Ta4Nb3 (P6/mmm), -1.2% biaxial strain in the (0001) plane by MACE-MPA-0 (machine-learned potential) → volume 18.6 Å³/atom
Mn3CoSn8 (P422, #89) by DFT-PBEsol (remark: doubtful) → volume 18.5 Å³/atom
TiPdRhGa (I-4m2) by r2SCAN+SOC → volume 14.4 Å³/atom
Pb2CdI6 (P-31m, #162), 3 GPa by r2SCAN+rVV10 → volume 35.8 Å³/atom